The (101) surface plane of RhCo4 (space group I4/mmm, #139) (10.1 Å thick layer) was studied in DFT-LDA, where its work function φ equals 4.48 eV.
Within HSE12s, the (010) surface plane of NbPdSi (space group Pnma, #62) (5.6 Å thick layer) is found to have a DOS near EF (about ±0.2 eV) of 0.523 states/eV per atom.